DFT results

r2SCAN meta-GGA predicts that an O vacancy with added 2 H near the interface of amorphous SiO2 on amorphous InGaZnO4 (model 2) (at a depth of 5.7 Å in amorphous SiO2 from interface 2) (remark: one site in one model; the passivant doesn't stay bonded at the defect; includes a wider rearrangement of the stack; an unsure charge correction; the same calculation in HSE06 missed its lab check) has a transition level above valence band of amorphous InGaZnO4 (+4/0) of 1.29 eV.
r2SCAN meta-GGA gives an O vacancy with added SH near the interface of amorphous Al2O3 on amorphous InGaZnO4 (0.2 Å into the amorphous InGaZnO4 from interface 1) (remark: one site in one model; a metastable level in HSE06; the glass itself may hold the carrier; the passivant doesn't stay bonded at the defect; the same calculation in HSE06 missed its lab check) a transition level above valence band of amorphous InGaZnO4 (+2/+1) of 0.64 eV.